Computed values

Within MACE-MPA-0 (machine-learned potential), a 2D sheet of InSbTe2Se is found to have an enthalpy of formation of -0.26 eV per atom.
Within HSE06@PBE, the (110) surface of BaWO4 in I41/amd (5.7 Å film) is found to have a computed smallest valence-to-conduction band gap at the same k-point of 6.201 eV.
Sb on the Si site (SbSi) (site 1 of 2) in ScSi2TaO8 in I-4m2 (1/6 substitution) was studied in DFT-PBEsol (remark: doubtful), where its ΔE_sub equals 7.84 eV.
A neutral Ge antisite on the In site (GeIn) in In6PtGe2O9 in Fm-3m (36-atom cell, μ_i = μ_i(pure element)) was studied in DFT-PBE, where its defect formation enthalpy ΔH_f equals 1.31 eV.
A 2D sheet of ZrSnS2Se2 in P2/m (layer number N = 1) was studied in PBE+D3(BJ), where its WF equals 6.13 eV.
Within MACE-MPA-0 (machine-learned potential), InCu3O2 in P2 (remark: without LO-TO splitting) is found to have a highest Γ-point phonon frequency of 619 cm⁻¹.
Within DFT-PBE, the (010) surface of TiSi in Cmmm (12.4 Å film) is found to have an average DOS within approximately ±0.2 eV of the Fermi level of 0.665 states/eV per atom.
Within HSE06+D3(BJ), Zn8Se2Te5S in Pm is found to have a computed electronic band gap of 1.52 eV.
The (110) facet of CsCl-type ruthenium monosilicide (8.2 Å thick) was studied in DFT-PBE, where its WF equals 4.90 eV.
The (001) facet of rock salt niobium(IV) carbide (13.4 Å thick) was studied in DFT-PBE, where its average DOS within approximately ±0.2 eV of the Fermi level equals 0.339 states/eV per atom.
Within DFT-PBE, dilithium trisulfide in Cmc2_1 is found to have a computed electronic band gap of 1.50 eV.
Within DFT-r2SCAN, ordered Ge0.375Sn0.375Si0.25 in Cm (remark: doubtful: it includes the strain energy of another functional's geometry) is found to have a mixing energy relative to Ge3Si5 and Ge3Sn5 in the Cm structure of 67.94 meV per atom.
A sheet of HfPtSe3Te was studied in PW91 (remark: doubtful), where its average DOS within approximately ±0.4 eV of the Fermi level equals 0.177 states/eV per atom.
The (11-20) surface of MgZnO2 in P3m1 (9.8 Å film) was studied in DFT-PBEsol, where its average nearest-neighbor distance equals 1.929 Å, its vertical distance between the film's topmost and bottommost nuclei equals 8.235 Å and its shortest interatomic distance d_min equals 1.869 Å.
In2GaAlN4 in Cm was studied in DFT-PBEsol, where its electron effective mass equals 0.10 m₀.
The (100) facet of ordered Sn0.5Si0.5O2 in P-42_1m (8.9 Å thick) was studied in HSE06@PBE, where its electron affinity χ equals 5.18 eV.
Within HSE06+D3(BJ), Ga4AsPSb2 in Pm is found to have a computed largest E_g near the Fermi energy of 0.726 eV and a computed energy gap between occupied and unoccupied states of 0.726 eV.
Within DFT-PBEsol, the (100) surface of RbTlO in P4/nmm (7.6 Å film) is found to have an electron affinity χ of 2.85 eV.
A (010)-oriented slab of FeCoNi (slab thickness of about 9 Å, indexed in the ordered cell, Fe atoms nearest the surface replaced with Ru) was studied in DFT-PBE, where its WF equals 4.92 eV.
Within DFT-PBE, the (110) surface of VPtNi in Pmmm (6.4 Å film) is found to have an average DOS within approximately ±0.2 eV of the Fermi level of 0.805 states/eV per atom.
The (110) facet of LaZn2 in Imma (5.9 Å thick) was studied in MACE-MPA-0 (machine-learned potential), where its surface energy γ equals 1.01 J m⁻².
Within DFT (LDA), ordered Sn0.25Si0.25Ge0.5 in P-4m2 is found to have a Hill shear modulus of 47.17 GPa, a VRH Young's modulus of 115.2 GPa, a Poisson's ratio (Hill) of 0.221, a longitudinal sound speed in the polycrystalline material of 5.072 km s⁻¹, a polycrystalline transverse sound velocity of 3.035 km s⁻¹ and an elastic Debye temperature θ_D of 348.2 K.
Within DFT-PBE, a neutral W vacancy in ZrW2 in Fd-3m (24-atom cell, W-rich) is found to have a defect formation enthalpy ΔH_f of 4.10 eV.
Pt2NCl in P-4m2 was studied in DFT-PBEsol, where its a equals 3.032 Å and its c equals 6.527 Å.